Simulation summary

* GeSi11C12 (Pm): HSE06+D3 E_form -0.29 eV/atom